compound	symmetry	case	functional	tin isomer shift referenced to SnO2 or CaSnO3 [mm/s]	quadrupole splitting ΔEQ of Sn [mm/s]	principal EFG component Vzz at the Sn site [×10²¹ V/m²]	(Vxx − Vyy)/Vzz at the Sn site
CsCrSnS4	Pm	119Sn Mössbauer spectrum	r²SCAN+rVV10	1.17	0.27	-3.18	0.33
CaAg2SnSe4	Imma	119Sn Mössbauer spectrum	r2SCAN	2.05	0.43	-5.21	0.01